Calculated properties

1. Ca₂P₂Se₆ (space group P2₁/c, #14): r²SCAN bulk modulus B 34 GPa
2. TlF (space group Pbcm, #57): r2SCAN+rVV10 bulk modulus B 23 GPa [experiment: bulk modulus = 19.1 GPa]